Computed values

Task: estimate the DFT (r2SCAN) result for monoclinic Cu5AlSi (No. 12).
Answer: average volume per atom 12 Å³ per atom

Task: estimate the DFT (r2SCAN) result for Ga5RuO4 (P21/c).
Answer: ΔH_f -1.5 eV atom⁻¹

Task: estimate the DFT (r2SCAN) result for rhombohedral Co3NiCu6 (No. 166) (remark: the magnetic order is undecided).
Answer: maximum on-site magnetic moment 1.98 μB, volume magnetization μ_0M 0.65 T, absolute value of the spin polarization at E_F 47 % and energy advantage of parallel spin alignment over the best alternative arrangement 0.0 meV per magnetic atom

Task: estimate the r2SCAN+U result for rhombohedral Ni3InIO8 (No. 166).
Answer: calculated E_g (direct) 1.44 eV

Task: estimate the r2SCAN+rVV10 result for orthorhombic LaGaTe3 (No. 62).
Answer: ΔH_f -1.1 eV atom⁻¹

Task: estimate the DFT (r2SCAN) result for cubic HgSc2S4 (No. 227).
Answer: shear elastic modulus 26 GPa and elastic modulus 69 GPa

Task: estimate the r2SCAN+DMFT at 600 K with a fixed double counting result for orthorhombic cobalt diselenide (No. 58) (double counting: fixed, bands: r2scan, kelvin: 600).
Answer: share of the density of states projected onto magnetic ions at the poorer gap edge in dynamical mean-field theory (0 if there is no gap or a wide band sets it) 0.00 %

Q: What does RPBE give for cubic YPt4In (No. 216) (compare: mixture)?
A: The volume calculated with the RPBE functional is 19.00 Å³ per atom and the formation energy computed using the RPBE functional is -0.792 eV atom⁻¹.

Q: What does DFT (r2SCAN) give for orthorhombic Ca3RhBi3 (No. 71)?
A: The ΔH_f is -0.8 eV atom⁻¹.

Q: What does DFT (r2SCAN) give for monoclinic Sn(PO4)Cl (No. 15)?
A: The ΔH_f is -2.0 eV atom⁻¹.

Task: estimate the r2SCAN+rVV10 result for monoclinic Ni2Cr2Se5 (No. 11) (remark: the magnetic order is undecided).
Answer: maximum on-site magnetic moment 2.95 μB, volume magnetization μ_0M 0.34 T, absolute value of the spin polarization at E_F 40 % and energy advantage of parallel spin alignment over the best alternative arrangement -30 meV per magnetic atom

Q: What does DFT (r2SCAN) give for rhombohedral ZrTi3CrMn3Fe4 (No. 160)?
A: The magnetic moment per atom is 0.9 μ_B/atom.

Q: What does hybrid DFT (HSE06) give for sulvanite-type copper tantalum selenide?
A: The calculated E_gap is 2.4 eV.
As measured, it has a band gap of 2.35 eV (sulvanite).

Q: What does DFT (r2SCAN) give for monoclinic NbGe6 (No. 5)?
A: The magnetic moment per atom is 0.0 μ_B/atom.

Task: estimate the DFT (r2SCAN) result for orthorhombic TaMn2B4 (No. 71).
Answer: average volume per atom 9 Å³ per atom

Q: What does r2SCAN+rVV10 give for rhombohedral YInSe2 (No. 166)?
A: The calculated E_gap is 0.9 eV.

Task: estimate the DFT (r2SCAN) result for monoclinic ordered AlTa0.125Nb0.875O4 (No. 3).
Answer: shear elastic modulus 121 GPa and elastic modulus 313 GPa

Task: estimate the DFT (r2SCAN) result for monoclinic Tl2WSe4 (No. 5).
Answer: mass density 7.50 g/cm3 and atomisation energy per atom 3.62 eV atom⁻¹

Task: estimate the DD-RSH-CAM result for hexagonal potassium cyanide (No. 186).
Answer: calculated difference between the lowest direct and fundamental band gaps (E_dir − E_g) in DD-RSH-CAM 0.00 eV

Task: estimate the DFT (r2SCAN) result for trigonal MgHf3Mo (No. 143).
Answer: average volume per atom 21 Å³ per atom

Q: What does G0W0 with spin-orbit coupling give for orthorhombic AgTaS3 (No. 62)?
A: The calculated E_gap is 1.2 eV.

Q: What does r2SCAN+rVV10 give for orthorhombic PdCu2Bi (No. 59)?
A: The ΔH_f is 0.0 eV atom⁻¹.

Q: What does r2SCAN+rVV10 give for PBrCl4 (P4/nmm)?
A: The bulk modulus B_0 is 13 GPa.

Q: What does DFT (r2SCAN) give for A-site-ordered perovskite LaMn3Cr4O12?
A: The maximum on-site magnetic moment is 3.29 μB, the volume magnetization μ_0M is 0.00 T and the energy advantage of parallel spin alignment over the best alternative arrangement is -18 meV per magnetic atom.

Task: estimate the r2SCAN+rVV10 result for tetragonal Cu3In2Ga3P2S6 (No. 115).
Answer: magnetic moment per atom 0.0 μ_B/atom

Q: What does DFT (r2SCAN) give for tetragonal ordered MnRh2Sn0.5Ge0.5 (111) (No. 123)?
A: The work function is 4.2 eV.

Q: What does r2SCAN+rVV10 give for monoclinic LaBiSbO6 (No. 14)?
A: The calculated E_gap is 2.2 eV.

Q: What does r2SCAN+rVV10 give for tetragonal Co2FeRuS5 (No. 82)?
A: The mass density is 5.12 g/cm3, the energy relative to competing phases is 97 meV/atom and the atomisation energy per atom is 4.61 eV atom⁻¹.

Task: estimate the DFT (r2SCAN) result for tetragonal ordered K0.5Na0.5RuO3 (201) (No. 123) (remark: may be polar).
Answer: surface energy 0.9 J m⁻²

Q: What does DFT (r2SCAN) give for rhombohedral CsMg(BF4)3 (No. 161)?
A: The ΔH_f is -3.3 eV atom⁻¹.

Q: What does r2SCAN+U give for LiFeAsO4 (Pc)?
A: The mass density is 3.66 g/cm3.

Task: estimate the DFT (r2SCAN) result for orthorhombic Fe2TiSi (No. 63).
Answer: magnetic moment per atom 0.0 μ_B/atom